Computed values

Q: What does B3LYP give for rubidium chlorate in R3m?
A: The calculated minimum direct energy gap is 7.45 eV.